First-principles data

1. H/Si(001)-(2×1), H-covered everywhere but the reaction site, reaction Si2H6(g) → SiH3* + SiH3* (dissociative adsorption) at the two atoms of one dimer (bare Si and bare Si), 2.36 nm² cell: transition-state theory on HSE06-D3(BJ)//r2SCAN+rVV10 (remark: r2SCAN+rVV10 missed its lab check on barriers) log10 of the rate of crossing the barrier in s⁻¹ (from the gas at 1 Torr, per free site, 400 °C) 2.4, log10 of the rate of crossing the barrier in s⁻¹ (from the gas at 1 Torr, per free site, 600 °C) 2.5, log10 of the rate of crossing the barrier in s⁻¹ (from the gas at 1 Torr, per free site, 800 °C) 2.5, log10 of the rate of crossing the barrier in s⁻¹ (from the gas at 1 Torr, per free site, 1000 °C) 2.6, log10 of the rate constant of crossing the barrier in s⁻¹ (from the adsorbed state, 400 °C) 8.9, log10 of the rate constant of crossing the barrier in s⁻¹ (from the adsorbed state, 600 °C) 9.8
2. α-cristobalite SiO₂(101) surface with a single-silanol density of 4.9 nm⁻², reaction O-AlMe(OiPr)* + H2O → O-Al(OH)(OiPr)* + CH4 (co-reactant's ligand exchange; following O-H* + AlMe2(OiPr) → O-AlMe(OiPr)* + CH4; the grafted Al is bonded to one O and one OH of the surface), 1.63 nm² cell: transition-state theory on RPBE//r2SCAN+rVV10 (remark: r2SCAN+rVV10 missed its lab check on barriers; a lower path may exist) log10 of the rate of crossing the barrier in s⁻¹ (from the gas at 1 Torr, per free site, 100 °C) -7.5, log10 of the rate of crossing the barrier in s⁻¹ (from the gas at 1 Torr, per free site, 200 °C) -5.5, log10 of the rate of crossing the barrier in s⁻¹ (from the gas at 1 Torr, per free site, 300 °C) -4.2, log10 of the rate of crossing the barrier in s⁻¹ (from the gas at 1 Torr, per free site, 400 °C) -3.2, log10 of the rate constant of crossing the barrier in s⁻¹ (from the adsorbed state, 100 °C) -1.8, log10 of the rate constant of crossing the barrier in s⁻¹ (from the adsorbed state, 200 °C) 1.4